Computed values

- amorphous In-Ga-Zn oxide (In:Ga:Zn = 1:2:1), In atom (bonded to 6 O; 3.46 Å from the defect) at interstitial H (charge -1; as a hydroxyl; nearest metals Zn at 2.5 Å, Zn at 2.5 Å, Zn at 2.5 Å, Ga at 3.2 Å and Ga at 3.2 Å): r2SCAN (remark: not checked against measurements; a learned potential made the glass; metals trap two of the electrons, and in HSE06 such forms are almost never as stable as charge +1; includes a lasting rearrangement of the glass; without the cell's charged background, about 0.2 eV higher per unit of positive charge; with the core hole its sign may differ) ΔEB(In 1s, initial state) with respect to the pristine-film In average -0.25 eV, In 1s binding energy shift without final-state effects, relative to the same atom in the absence of the defect -0.13 eV
- zinc-blende AlAs, aluminum-site titanium, Δμi = 0 for all elements, relative to the elemental phases: r2SCAN with HSE06 band edges (remark: not checked against measurements) defect formation energy at mid-gap 0.81 eV, preferred defect charge q with the electron chemical potential at mid-gap 0.00 e
- Sb replacing one Ni atom at a depth of 0.7 Å in Ni-terminated δ-Ni2Si(100), Sb relaxes to an off-site position, axes chosen so that b < a < c: BEEF-vdW on rescaled rev-vdW-DF2 geometries (remark: the same calculation in rev-vdW-DF2 missed its lab check on pure metals; reference state: a host atom moved far off its site; reference state: metastable, as a structure with a displaced host atom lies lower) segregation energy E_seg with respect to the same type of site at a depth of 3.8 Å (negative if this site is favoured) -3.13 eV
- Os2Al3 [No. 139], relaxed using the r2SCAN functional: LAK + Boltzmann transport with a constant mean free path (remark: the same calculation in r2SCAN missed its lab check; so anisotropic that a polycrystal's value can lie far from the mean) Hall carrier density at 295 K from the absolute value of the average Hall coefficient 2.03 ×10²² cm⁻³, Hall mobility per nanometre of carrier mean free path (T = 295 K) 1.92 cm²/Vs